First-principles data

HSE06 (partly with r2SCAN force constants) + T-matrix and Boltzmann transport predicts that a substitutional indium atom (In_Si) in c-silicon (charge -1, defect conc. 1E20 cm-3, w/o free-carrier scattering) (remark: the same calculation in r2SCAN missed its lab check on dopants that give free carriers) has an average defect scattering rate of 1 THz phonons from the force-constant difference alone of 0.027 ns⁻¹, an average defect scattering rate of 1.5 THz phonons from the force-constant difference alone of 0.14 ns⁻¹, an average defect scattering rate of 2 THz phonons from the force-constant difference alone of 0.50 ns⁻¹, an average defect scattering rate of 3 THz phonons from the force-constant difference alone of 7.7 ns⁻¹, an average defect scattering rate of 4 THz phonons from the force-constant difference alone of 98 ns⁻¹ and an average defect scattering rate of 6 THz phonons from the force-constant difference alone of 53 ns⁻¹.